Compound, Space group, System, Theory, Result
CaLaCo₄Ge₄, "P4/mmm, #123", -, DFT (r2SCAN), incompressibility 96 GPa
AuSn₁₁O₂₄, "P2/m, #10", -, DFT (r2SCAN), V/N 12.1 A^3/atom
Tl₂Te₅O₁₃, "P1̄, #2", -, hybrid DFT (HSE06), computed minimum direct band gap 3.18 eV; computed electronic band gap Eg with SOC included 3.10 eV
NdPd₂Si, "Pnma, #62", -, DFT (r2SCAN), V/N 18.5 A^3/atom
AgZn₂GaO₄(101), "I4̄2m, #121", -, DFT (r2SCAN), ionisation energy 5.86 eV
BaGeSi₃O₉(112̄0), "P6̄c2, #188", against: GaN, r2SCAN+rVV10, IE (semilocal DFT) 8.49 eV; semilocal EA 3.69 eV
MgZnSn, F-43m, (111) surface, DFT (r2SCAN), surface formation energy 0.86 J m⁻²
Fe₆Ga₂Al(112̄), "C2/m, #12", slab: large, DFT (r2SCAN), adsorption energy E_ads of O at the r2SCAN level -1.449 eV